First-principles data

PBEsol on r2SCAN+rVV10 geometries run on (Pb, Ta) co-doped rutile TiO₂ with 1 Pb and 2 Ta on Ti sites in 16 formula units, lowest in energy of the arrangements tried, relaxed to σij = 0, P1 space group, indexed on the ideal rutile cell with a ≤ b (remark: not checked against measurements; the rutile cell can't hold a distortion that may lower it) finished: average a-axis dynamical effective charge of titanium = 6.04 e, mean titanium dynamical effective charge along the b axis = 6.09 e, site-averaged BEC of Ti along c = 7.12 e, average a-axis dynamical effective charge of tantalum = 7.43 e, mean tantalum dynamical effective charge along the b axis = 7.22 e, site-averaged BEC of Ta along c = 8.77 e